| Compound | Space group | System | Functional | Result |
|---|---|---|---|---|
| Fe4Sr4O11 | Cmmm, #65 | - | r²SCAN | magnetic moment 0.9 Bohr magnetons per atom |
| Y3Sc2InN6 | P2/m | +1.5% uniaxial strain along [100], other dimensions held | HSEsol | calculated Eg (direct) 1.552 eV |